crystal  symmetry  system  theory  remark  result
β-Si3N4(0001) with 6.0 NH2 and 6.0 NH per nm²  -  band of the antisymmetric N-H stretch of weakly hydrogen-bonded NH2 bonded to Si (the lower in wavenumber of 2 such; 2 modes per cell) at the reacting site after the step N-H* + HfI4 → N-HfI3* + HI, 1.5 nm² cell  GGA-PBEsol  such values missed their lab check in r2SCAN+rVV10; the product may have lower forms  harmonic band position averaged over modes with intensities as weights 3477 cm-1
Si2N2O  Cmc21  C on N's site next to N on O's site, charge +2, C1 symmetry, local vibrational mode: the 2nd highest of 2, mainly a stretch of Si-N, in a phonon gap  PBEsol at r²SCAN's lattice  its lab check passed, but had no case like this; may lie within the host's longitudinal optical band  harmonic vibrational frequency 786 cm-1
α-cristobalite SiO₂(101) slab bearing 4.9 single silanols (≡Si-OH) per square nanometer of surface  -  band of the rock of CH3 bonded to N (mixed with the antisymmetric N-C stretch of CH3 bonded to N; the 2nd highest in wavenumber of 3 such; 8 modes per cell) at the reacting site after the step Zn-O-H* + Hf(NMe2)4 → Zn-O-Hf(NMe2)3* + HNMe2 (earlier: ZnMe2 binds at O-H and loses Me as CH4, then H2O replaces the grafted group's Me with OH, releasing CH4), cell area 1.6 nm²  r²SCAN+rVV10  such values missed their lab check in r2SCAN+rVV10; the product may have lower forms  harmonic band position averaged over modes with intensities as weights 1126 cm-1; ν̃_harm with H replaced by ²H 896 cm-1
bare Ge(100), with buckled dimers (p(2×2))  -  band of the C-C stretch of CH3 bonded to C (mixed with the N-C stretch of CH3 bonded to N; the 2nd highest in wavenumber of 3 such; 2 modes per cell) at the reacting site after the step Hf(NEtMe)4 → Hf(NEtMe)3* + NEtMe*, 1.3 nm² cell  GGA-PBEsol  another conformer than in r2SCAN+rVV10; the product may have lower forms  harmonic band position averaged over modes with intensities as weights 1034 cm-1
hydroxylated monoclinic HfO₂(1̄11) with terminal and bridging OH densities of 2.3 and 2.3 nm⁻² respectively  -  band of the O-H stretch of OH bonded to Hf (one mode per cell) at the reacting site before the step O-H* + AlEt3 → O-AlEt2* + C2H6, cell area 1.3 nm²  r²SCAN+rVV10  such values missed their lab check in r2SCAN+rVV10  harmonic frequency 3811 cm-1; fundamental frequency in the Morse oscillator model 3625 cm-1; ν̃_harm with H replaced by ²H 2774 cm-1
amorphous InGaZnO₄ slab bearing 6.9 OH per square nanometer of surface  -  loss peak (mostly the O-H stretch of OH bonded to Ga and In) in the infrared difference spectrum (after less before, reacting groups only, field normal to the surface, 20 cm-1 line width) of the step O-H* + Si(OEt)4 → O-Si(OEt)3* + EtOH, cell area 1.2 nm²  r²SCAN+rVV10  such values missed their lab check in r2SCAN+rVV10; one small patch, and a learned potential made the glass; the product may have lower forms  harmonic frequency 3772 cm-1
β-SiC  -  H–Al defect pair (Hᵢ–Al_Si), 3C polytype, charge 0, Cs symmetry, local vibrational mode: the highest of 3, mainly a stretch of C-H  RPBE at r²SCAN's lattice  rough, as the stretch pulls hard on its neighbours  harmonic vibrational frequency 2719 cm-1
clean Ru(0001) surface  -  band of the C-H stretch of CH3 bonded to N (the lower in wavenumber of 2 such; 2 modes per cell) at the reacting site before the step NMe2* → MeN=CH2* + H* (earlier: NMe2 is adsorbed alone), cell area 1.0 nm²  rev-vdW-DF2  such values missed their lab check in r2SCAN+rVV10  harmonic band position averaged over modes with intensities as weights 2708 cm-1
bare Al(111)  -  band of the C-O stretch of CO bonded to Al (mixed with the C-O stretch of CO bonded to Ru; one mode per cell) at the reacting site after the step Ru(dmbd)(CO)3 → Ru(dmbd)(CO)2* + CO* (dmbd = 2,3-dimethylbutadiene), 1.1 nm² cell  rev-vdW-DF2  such values missed their lab check in r2SCAN+rVV10; the product may have lower forms  harmonic frequency 1921 cm-1
bare Cu(111)  -  band of the skeletal bend at C bonded to Mo and O (mixed with the skeletal bend at Mo bonded to five C and four Cu; the 2nd highest in wavenumber of 3 such; 4 modes per cell) at the reacting site after the step Mo(CO)6 → Mo(CO)5* + CO*, 0.9 nm² cell  rev-vdW-DF2  such values missed their lab check in r2SCAN+rVV10; the product may have lower forms  harmonic band position averaged over modes with intensities as weights 465 cm-1
H/Si(001)-(2×1) (fully covered apart from the reacting sites)  -  band of the antisymmetric Ge-H stretch of GeH3 bonded to Ge (2 modes per cell) at the reacting site after the step Ge2H6(g) → Ge2H5* + H* (at the two atoms of one dimer (bare Ge and bare Ge)), cell area 2.4 nm²  r²SCAN+rVV10  the product may have lower forms  harmonic band position averaged over modes with intensities as weights 2152 cm-1; fundamental frequency in the Morse oscillator model 2075 cm-1; ν̃_harm with H replaced by ²H 1534 cm-1
cubic InP  #216  vacancy–Si defect pair (V_P–Si_In), charge +1, Cs symmetry, local vibrational mode: the highest of 5  HSE06 at r²SCAN's lattice  -  harmonic mode frequency ω (64-site supercell, Brillouin zone sampled at one point) 434 cm-1
corundum (Al₂O₃)  -  La–C defect pair (La_Al–C_Al), charge -2, C1 symmetry, local vibrational mode: the 2nd highest of 2, mainly a stretch of O-C  RPBE at r²SCAN's lattice  its lab check passed, but had no case like this  harmonic vibrational frequency 935 cm-1
clean Mo(110) surface  -  band of the skeletal bend at CH bonded to two C and two Mo (mixed with the bend of CH bonded to two C and two Mo; the higher in wavenumber of 2 such; one mode per cell) at the reacting site before the step C5H5* + H* → CpH (earlier: CpH dissociates at a bond to H), cell area 1.1 nm²  rev-vdW-DF2  such values missed their lab check in r2SCAN+rVV10  harmonic frequency 702 cm-1
zincblende Si₀.₅Ge₀.₅  -  F–Sb defect pair (Fᵢ–Sb_Si), an ordered alloy, charge 0, Cs symmetry, local vibrational mode: the highest of 5 found about its light atoms, mostly of atoms other than the defect's F  RPBE at r²SCAN's lattice  the defect has a further local mode, which wasn't calculated  harmonic mode frequency ω (64-site supercell, Brillouin zone sampled at one point) 427 cm-1
hexagonal La₂O₃  #164  H–Si defect pair (Hᵢ–Si_La), charge -2, C1 symmetry, local vibrational mode: the 3rd highest of 5  RPBE at r²SCAN's lattice  the structure may be metastable in r2SCAN  harmonic vibrational frequency 784 cm-1